Computed values

Calculations on HfSn2GeO8 (P2/m) with DFT (PBEsol) (remark: without LO-TO splitting) yield a maximum zone-center phonon frequency (no LO-TO splitting) of 773 cm⁻¹.

Calculations on CaMn2P2 (P2_1/m) with DFT (PBEsol) (remark: doubtful) yield a heat of formation of -0.7 eV atom⁻¹.

Calculations on MgSc2O4 (R3m) with DFT (PBEsol) yield a heat of formation of -3.3 eV atom⁻¹.

With DFT (PBEsol), we obtain for LaNi4Cu (F-43m) (remark: without LO-TO splitting) a maximum zone-center phonon frequency (no LO-TO splitting) of 313 cm⁻¹.